Crystal  Symmetry  System  Functional  Substitution energy [eV]
AgInGa$_{5}$  P4/mmm, #123  Pd-for-Ag substitution, 1 in 8  HSE06  -1.5